First-principles data

When Ti-doped InGaZnO₄ (R3m, 11.1% of In sites substituted, 1.4×10²¹ cm⁻³) (crystal with Ga and Zn in separate layers, periodic array of neutral dopants, at the undoped r2SCAN lattice, no spin-orbit coupling) is calculated with LAK on r²SCAN geometries (remark: not checked against measurements; its carriers are neither clearly free nor bound), the mean energy of the second-lowest majority-spin Ti d level in the conduction band (above the valence band edge) is 3.76 eV, the bottom of the second-lowest majority-spin Ti d level in the conduction band (above the valence band edge) is 3.70 eV, the top of the second-lowest majority-spin Ti d level in the conduction band (above the valence band edge) is 3.89 eV, the filling of the second-lowest majority-spin Ti d level in the conduction band is 0.0 % and the share on Ti of the second-lowest majority-spin Ti d level in the conduction band is 82 %.